Relaxed structures from a DFT study of Ru(PF3) adsorbed on Ru(0001) precovered with 5.9 CO per nm²

They can include metastable forms and reference structures, such as a clean host or a free molecule. Learned potentials proposed many of the starting structures, and made any amorphous part.

A slab (C6F3O6PRu65), relaxed in rev-vdW-DF2 with the first 32 atoms held:
81
Lattice="10.8425 0 0 -5.4212 9.3898 0 0 0 25" pbc="T T F"
Ru 0 1.565 6
Ru 2.711 1.565 6
Ru 5.421 1.565 6
Ru 8.132 1.565 6
Ru -1.355 3.912 6
Ru 1.355 3.912 6
Ru 4.066 3.912 6
Ru 6.777 3.912 6
Ru -2.711 6.26 6
Ru 0 6.26 6
Ru 2.711 6.26 6
Ru 5.421 6.26 6
Ru -4.066 8.607 6
Ru -1.355 8.607 6
Ru 1.355 8.607 6
Ru 4.066 8.607 6
Ru 1.355 0.783 8.138
Ru 4.066 0.783 8.138
Ru 6.777 0.783 8.138
Ru 9.487 0.783 8.138
Ru 0 3.13 8.138
Ru 2.711 3.13 8.138
Ru 5.421 3.13 8.138
Ru 8.132 3.13 8.138
Ru -1.355 5.477 8.138
Ru 1.355 5.477 8.138
Ru 4.066 5.477 8.138
Ru 6.777 5.477 8.138
Ru -2.711 7.825 8.138
Ru 0 7.825 8.138
Ru 2.711 7.825 8.138
Ru 5.421 7.825 8.138
Ru 2.718 1.563 10.243
Ru -1.353 3.901 10.246
Ru 6.799 3.906 10.233
Ru -2.706 6.272 10.246
Ru 0.018 6.267 10.244
Ru 1.344 8.612 10.237
Ru 4.088 8.603 10.245
Ru -0.004 1.584 10.26
Ru 5.43 1.567 10.26
Ru 8.151 1.569 10.303
Ru 1.356 3.915 10.262
Ru 4.077 3.92 10.263
Ru 2.716 6.232 10.256
Ru 5.427 6.273 10.259
Ru -4.058 8.586 10.254
Ru -1.35 8.598 10.267
Ru 5.423 3.127 12.346
Ru 4.081 5.509 12.304
Ru 5.412 7.846 12.314
Ru 6.719 0.736 12.363
Ru 9.577 0.728 12.371
Ru 1.313 0.755 12.417
Ru 4.098 0.812 12.437
Ru -0.009 3.133 12.37
Ru 2.745 3.13 12.449
Ru 8.136 3.293 12.389
Ru -1.351 5.482 12.416
Ru 1.36 5.494 12.368
Ru 6.758 5.491 12.439
Ru -2.722 7.829 12.366
Ru 0.019 7.847 12.375
Ru 2.704 7.785 12.457
C -1.268 8.723 13.841
C 3.979 2.339 13.924
C 1.553 3.938 13.853
Ru 8.144 1.63 14.047
C 1.163 0.634 14.31
C -1.289 5.478 14.315
C 6.473 5.511 14.311
P 2.652 7.665 14.653
O 1.321 3.969 15.018
O -1.376 8.531 15.009
O 4.198 2.426 15.085
F 3.724 6.826 15.448
F 1.381 7.162 15.432
O 1.07 0.576 15.459
O -1.281 5.455 15.467
O 6.333 5.493 15.459
F 2.836 9.025 15.544
